Formula & Space group & Functional & Principal EFG component V$_{zz}$ at the Mg site [×10²¹ V/m²] & Asymmetry parameter of the electric field gradient at Mg & Magnitude of C$_Q$(Mg) [MHz] & Highest nuclear quadrupole resonance frequency of magnesium [MHz] \\
\hline
MgMn$_3$(P$_2$O$_7$)$_2$ & P2$_1$/c, No. 14 & r2SCAN+U & 3.09 & 0.17 & 14.9 & 4.44 \\